DFT results

splitting of surface-bound RhCl into adsorbed rhodium and chlorine atoms on Rh(100) | rev-vdW-DF2 (remark: this method missed its lab check) | activation barrier from the adsorbed reactant: 0.17 eV
the reaction (CH3)3CNH2* → (CH3)3CNH* + H* on Mo(110) precovered with 1.7 C6H6 per nm², 1.75 nm² cell | RPBE//rev-vdW-DF2 | activation barrier from the adsorbed reactant: 1.04 eV
surface reaction O2(a) → 2 O(a) on ruthenium (0001) precovered with 3.1 Me-amd per square nanometre, 1.59 nm² cell, Me-amd: N,N'-dimethylacetamidinate | optB88-vdW//rev-vdW-DF2 (remark: the same calculation in rev-vdW-DF2 missed its lab check on clean surfaces' barriers) | activation barrier from the adsorbed reactant: 0.05 eV | reverse activation barrier from the separately adsorbed products: 3.49 eV
decomposition of adsorbed SiCl3N(C(CH3)(NCH3))(CH3) to adsorbed SiCl2N(C(CH3)(NCH3))(CH3) and adsorbed Cl over the Co/Si-terminated (110) surface of CoSi2 | RPBE//rev-vdW-DF2 (remark: a lower, chelated state may have been missed; the saddle is mainly another motion than the bond's breaking; the reactant is unbound in this method, so this means little) | activation barrier from the adsorbed reactant: 1.20 eV
reaction Ir(MeCp)(cod)* → Ir(cyclo[CCH2CH2CHCHCH2CH2CH])(MeCp)* + H* on Ir(111) precovered with 3.7 N per nm², 1.61 nm² cell, cod: 1,5-cyclooctadiene | optB88-vdW//rev-vdW-DF2 (remark: the same calculation in rev-vdW-DF2 missed its lab check on clean surfaces' barriers) | activation barrier from the adsorbed reactant: 0.72 eV
reaction Hf(cyclo[CCHCHCHCH])CpCl* → Hf(cyclo[CCHCHCHCH])Cl* + (Cp)* on Hf/N-terminated HfN(100) | rev-vdW-DF2 (remark: this method missed its lab check) | activation barrier from the adsorbed reactant: 1.11 eV
the reaction Al(C2H5)3Cl* → Al(C2H5)3* + Cl* on Al/Cu-terminated θ-CuAl2(101) | r2SCAN+rVV10//rev-vdW-DF2 (remark: the same calculation in rev-vdW-DF2 missed its lab check; only an estimate, as no saddle converged) | activation barrier from the adsorbed reactant: 0.29 eV
reaction Ni(iPr-dad)2* → Ni(iPr-dad)* + iPr-dad* on Al/Ni-terminated NiAl(110) precovered with 1.8 CH3CH(CH2)CH3 per nm², 1.64 nm² cell, iPr-dad: 1,4-diisopropyl-1,4-diazabutadiene | RPBE//rev-vdW-DF2 (remark: DFT didn't follow the whole path; the reactant is unbound in this method, so this means little) | activation barrier from the adsorbed reactant: 2.45 eV